Computed values

HSE06 run on monoclinic InNbP2O8 [C2/m, no. 12], at 6 GPa finished: V/N = 13.5 A^3/atom